Simulation summary

gaseous Si(NMe2)(OMe)3 was studied in PBE0-D3(BJ), where its d_Si-N (central atom-ligand bond) equals 1.698 Å, its min. d(Si-O) (central atom–ligand) equals 1.627 Å, its r_max(Si–O), central atom to ligand equals 1.637 Å, its IAO atomic charge at the Si centre equals 1.74 e and its central-atom Si charge from Bader charge analysis equals 3.24 e.
Within B3LYP-D4/C-PCM, the intermediate in the aqueous cleavage of the Si-N bond of Si(OH)3-N(SiH3)2 (a cluster model of silicon nitride) by acid hydrolysis with H3O⁺ (3 further explicit waters, etchant at 1 mol/L, associative path; at this point: adduct) is found to have a Si–N(leaving group) distance of 1.969 Å.
the first intermediate in the aqueous cleavage of the Si-N bond of Si(OH)2-NH in the ring Si(OH)2NH(SiH2NH)2 (a cluster model of silicon nitride) by acid hydrolysis with H3O⁺ (3 further explicit waters, etchant at 1 mol/L, associative path; at this point: adduct) was studied in B3LYP-D4/C-PCM, where its Si–N(leaving group) distance equals 1.966 Å.
the fourth transition state in the aqueous cleavage of the Si-N bond of SiF3-N(SiH3)2 (a cluster model of silicon nitride) by HF2⁻ (3 further explicit waters, etchant at 1 mol/L, associative path; at this point: Si-N breaks) was studied in B3LYP-D4/C-PCM, where its Si–N(leaving group) distance equals 3.395 Å and its imaginary frequency magnitude equals 37 cm⁻¹.
the second transition state in the aqueous cleavage of the Si-N bond of Si(NHSiH3)2(OH)-NHSiH3 (a cluster model of silicon nitride) by acid hydrolysis with H3O⁺ (3 further explicit waters, etchant at 1 mol/L, associative path; at this point: Si-N breaks) was studied in B3LYP-D4/C-PCM, where its Si–N(leaving group) distance equals 2.552 Å and its imaginary frequency magnitude equals 146 cm⁻¹.
Within B3LYP-D4/C-PCM, the second intermediate in the aqueous cleavage of the Si-N bond of Si(OH)3-NHCH3 (a cluster model of SiCN) by water (3 further explicit waters, in pure water, associative path; at this point: adduct) is found to have a Si–N(leaving group) distance of 1.988 Å.
the second intermediate of Si-N bond breaking in the aqueous etching of SiCN by H3PO4 (modeled with the Si(NH2)3-NHCH3 cluster) (3 further explicit waters, etchant at 1 mol/L, associative path; at this point: adduct) was studied in B3LYP-D4/C-PCM, where its Si–N(leaving group) distance equals 1.866 Å, its length of the new Si-O bond equals 1.638 Å and its ∠(new ligand–central atom–leaving group) equals 110 deg.
TS2 (Si–N hydrolysis assisted by H2SO4, Si nitride model cluster Si(OH)3-NHSiH3, aqueous phase) (3 further explicit waters, etchant at 1 mol/L, its parts already together, associative path; at this point: Si-N breaks and H transfer) was studied in B3LYP-D4/C-PCM, where its Si–N(leaving group) distance equals 2.146 Å and its imaginary frequency magnitude equals 567 cm⁻¹.
Within B3LYP-D4/C-PCM, the fifth transition state in the aqueous cleavage of the Si-N bond of Si(NH2)3-NH2 (a cluster model of silicon nitride) by HF with acetic acid (3 further explicit waters, etchant at 1 mol/L, its parts already together, associative path; at this point: H transfer) is found to have a Si–N(leaving group) distance of 1.966 Å and an imaginary frequency magnitude of 1019 cm⁻¹.
Within B3LYP-D4/C-PCM, the transition state in the aqueous cleavage of the Si-N bond of Si(CH3)3-NHSiH3 (a cluster model of SiCN) by F⁻ (3 further explicit waters, etchant at 1 mol/L, direct path with no adduct; at this point: Si-F forms, Si-N breaks and H transfer) is found to have a Si–N(leaving group) distance of 2.021 Å, an imaginary frequency magnitude of 1014 cm⁻¹, a forming Si–F bond distance of 1.885 Å and a ∠(forming bond, bond to LG) of 177 deg.
Within B3LYP-D4/C-PCM, the third intermediate in the aqueous cleavage of the Si-N bond of SiF3-NHSiH3 (a cluster model of silicon nitride) by HF with H3PO4 (3 further explicit waters, etchant at 1 mol/L, its parts already together, associative path; at this point: adduct) is found to have a Si–N(leaving group) distance of 1.945 Å, a length of the new Si-O bond of 1.842 Å and a ∠(new ligand–central atom–leaving group) of 88 deg.
the second transition state in the aqueous cleavage of the Si-N bond of Si(NH2)2F-NHSiH3 (a cluster model of silicon nitride) by water (6 further explicit waters, in pure water, associative path; at this point: H transfer) was studied in B3LYP-D4/C-PCM, where its Si–N(leaving group) distance equals 1.724 Å and its imaginary frequency magnitude equals 587 cm⁻¹.
Within B3LYP-D4/C-PCM, the second transition state in the aqueous cleavage of the Si-N bond of Si(NH2)2F-NHSiH3 (a cluster model of silicon nitride) by HF with H3PO4 (3 further explicit waters, etchant at 1 mol/L, its parts already together, associative path; at this point: H transfer) is found to have a Si–N(leaving group) distance of 1.711 Å and an imaginary frequency magnitude of 282 cm⁻¹.
Within B3LYP-D4/C-PCM, the third transition state in the aqueous cleavage of the Si-N bond of Si(NHSiH3)(NH2)2-NH2 (a cluster model of silicon nitride) by HF with H3O⁺ (3 further explicit waters, etchant at 1 mol/L, its parts already together, associative path; at this point: 2 H transfers) is found to have a Si–N(leaving group) distance of 1.783 Å and an imaginary frequency magnitude of 401 cm⁻¹.
Within B3LYP-D4/C-PCM, the second intermediate in the aqueous cleavage of the Si-N bond of SiF3-NHSi(OH)3 (a cluster model of silicon nitride) by HF with H3O⁺ (3 further explicit waters, etchant at 1 mol/L, its parts already together, associative path; at this point: adduct) is found to have a Si–N(leaving group) distance of 1.943 Å.
the reactant-side complex in the vapor-phase MoOF4 + Si(NH2)4 reaction producing Mo(OSi(NH2)3)(NH2)F4 (singlet; second reactant: a molecular model of an amino group; surface modeled: silicon nitride) was studied in ωB97X-D3(BJ), where its r_Si–N (bond cleaved in the reaction) equals 1.81 Å, its Si-N MBO (bond broken on reaction) equals 0.87, its Mo-N internuclear distance for the bond formed in going from reactants to products equals 2.22 Å, its Mayer bond order for the molybdenum–nitrogen bond established in the course of the reaction equals 0.59, its Si-O internuclear distance for the bond formed in going from reactants to products equals 3.81 Å and its Mayer bond order for the silicon–oxygen bond established in the course of the reaction equals 0.00.
the reactant complex of the gas-phase reaction Si(CH3)3(NHSi(CH3)3) + Si(OH)(OSiH3)3 → Si(CH3)3(OSi(OSiH3)3) + Si(CH3)3(NH2) (singlet; second reactant: a molecular model of a lone silanol; surface modeled: silica) was studied in ωB97X-D3(BJ), where its r_Si–N (bond cleaved in the reaction) equals 1.76 Å, its Si-N MBO (bond broken on reaction) equals 0.97, its r_H–O (bond cleaved in the reaction) equals 0.99 Å, its H-O MBO (bond broken on reaction) equals 0.87, its Si-O internuclear distance for the bond formed in going from reactants to products equals 3.59 Å and its Mayer bond order for the silicon–oxygen bond established in the course of the reaction equals 0.02.
the second intermediate in the aqueous cleavage of the Si-N bond of Si(NH2)2(OH)-NHSiH3 (a cluster model of silicon nitride) by HF2⁻ with NH4⁺ (3 further explicit waters, etchant at 1 mol/L, its parts already together, associative path; at this point: adduct) was studied in B3LYP-D4/C-PCM, where its Si–N(leaving group) distance equals 1.718 Å, its length of the new Si-F bond equals 1.713 Å and its ∠(new ligand–central atom–leaving group) equals 91 deg.
the transition state of the gas-phase reaction HN(CH3)2 + cyclo[OSiH2OSiH2OSiH2OSiH2] → CH3N(CH3)SiH2OSiH2OSiH2OSiH2OH (singlet path; second reactant: a molecular model of a siloxane ring of four Si; surface modeled: silica) was studied in ωB97X-D3(BJ), where its forming Si–N bond length equals 1.85 Å and its Mayer bond index for the forming Si-N bond equals 0.81.
Within B3LYP-D4/C-PCM, the first intermediate in the aqueous cleavage of the Si-N bond of SiH2(NH2)-NHSiH3 (a cluster model of hydrogen-rich nitride or polysilazane) by H3PO4 (3 further explicit waters, etchant at 1 mol/L, associative path; at this point: adduct) is found to have a Si–N(leaving group) distance of 1.732 Å, a length of the new Si-O bond of 1.834 Å and a ∠(new ligand–central atom–leaving group) of 90 deg.
Within B3LYP-D4/C-PCM, the third transition state in the aqueous cleavage of the Si-N bond of Si(NH2)3-NHSi(NH2)3 (a cluster model of silicon nitride) by HF2⁻ (3 further explicit waters, etchant at 1 mol/L, associative path; at this point: H transfer) is found to have a Si–N(leaving group) distance of 1.886 Å and an imaginary frequency magnitude of 1017 cm⁻¹.
the second transition state in the aqueous cleavage of the Si-N bond of Si(OH)2F-NHSiH3 (a cluster model of silicon nitride) by water (3 further explicit waters, in pure water, associative path; at this point: H transfer) was studied in B3LYP-D4/C-PCM, where its Si–N(leaving group) distance equals 1.730 Å and its imaginary frequency magnitude equals 263 cm⁻¹.
the second transition state in the aqueous cleavage of the Si-N bond of Si(NH2)2-NH in the ring Si(NH2)2NH(SiH2NH)2 (a cluster model of silicon nitride) by F⁻ (3 further explicit waters, etchant at 1 mol/L, associative path; at this point: H transfer) was studied in B3LYP-D4/C-PCM, where its Si–N(leaving group) distance equals 1.759 Å and its imaginary frequency magnitude equals 830 cm⁻¹.
Within B3LYP-D4/C-PCM, the sixth transition state in the aqueous cleavage of the Si-N bond of Si(NHSiH3)2F-NHSiH3 (a cluster model of silicon nitride) by water (helped by H2SO4) (3 further explicit waters, etchant at 1 mol/L, its parts already together, associative path; at this point: Si-N breaks) is found to have a Si–N(leaving group) distance of 2.623 Å and an imaginary frequency magnitude of 102 cm⁻¹.
the first intermediate in the wet etching of silicon nitride by OH⁻(aq), modeled as Si-N bond breaking in the Si(NH2)2F-NHSiH3 cluster (2 further explicit waters, etchant at 1 mol/L, associative path; at this point: adduct) was studied in B3LYP-D4/C-PCM, where its Si–N(leaving group) distance equals 1.752 Å, its length of the new Si-O bond equals 1.770 Å and its ∠(new ligand–central atom–leaving group) equals 91 deg.
the fourth intermediate in the aqueous cleavage of the Si-N bond of Si(NH2)2(OH)-NHSiH3 (a cluster model of silicon nitride) by water (helped by acetic acid) (3 further explicit waters, etchant at 1 mol/L, associative path; at this point: adduct) was studied in B3LYP-D4/C-PCM, where its Si–N(leaving group) distance equals 1.770 Å.
the fourth transition state in the aqueous cleavage of the Si-N bond of SiF3-N(SiH3)2 (a cluster model of silicon nitride) by NH2O⁻ (3 further explicit waters, etchant at 1 mol/L, associative path; at this point: Si-O forms) was studied in B3LYP-D4/C-PCM, where its Si–N(leaving group) distance equals 1.776 Å, its imaginary frequency magnitude equals 99 cm⁻¹, its forming Si–O bond distance equals 2.538 Å and its ∠(forming bond, bond to LG) equals 176 deg.
the gas-phase reaction Si(CH3)3(NHSi(CH3)3) + HOSiH2OSiH2OH → Si(CH3)3(OSiH2OSiH2OH) + Si(CH3)3(NH2) (second reactant: a molecular model of a pair of neighbouring silanols; surface modeled: silica) was studied in ωB97X-D3(BJ), where its bond length r(Si–N) (reactant 1, reacting bond) equals 1.73 Å, its Mayer bond order (MBO) of the reactive Si–N bond in the first reactant equals 1.08, its Hirshfeld charge of the reaction-site Si atom in the first reactant equals 0.42 e, its H-O distance (shorter reacting bond in the second reactant) equals 0.96 Å, its H-O Mayer bond order (shorter reacting bond in the second reactant) equals 0.94 and its H-O distance (longer reacting bond in the second reactant) equals 0.97 Å.
Within ωB97X-D3(BJ), gaseous Si(NHMe)⁺ (singlet, cation of: (methylamido)silicon) is found to have a r(Si-N) of 1.642 Å.
Within B3LYP-D4/C-PCM, the fifth transition state in the aqueous cleavage of the Si-N bond of Si(NH2)3-NHSiH3 (a cluster model of silicon nitride) by water (helped by NH4⁺) (3 further explicit waters, etchant at 1 mol/L, associative path; at this point: H transfer) is found to have a Si–N(leaving group) distance of 2.013 Å and an imaginary frequency magnitude of 1066 cm⁻¹.
Within B3LYP-D4/C-PCM, the sixth transition state in the aqueous cleavage of the Si-N bond of Si(NH2)F2-N(SiH3)2 (a cluster model of silicon nitride) by H3PO4 (3 further explicit waters, etchant at 1 mol/L, associative path; at this point: Si-N breaks) is found to have a Si–N(leaving group) distance of 2.572 Å and an imaginary frequency magnitude of 103 cm⁻¹.
Within B3LYP-D4/C-PCM, TS1 for H3PO4-assisted Si–N hydrolysis of Si(NH2)2(OH)-NHSiH3 (Si3N4 cluster model) in water (3 further explicit waters, etchant at 1 mol/L, associative path; at this point: Si-O forms) (remark: the vibrations don't confirm a saddle) is found to have a Si–N(leaving group) distance of 1.695 Å, an imaginary frequency magnitude of 13 cm⁻¹, a forming Si–O bond distance of 3.076 Å and a ∠(forming bond, bond to LG) of 81 deg.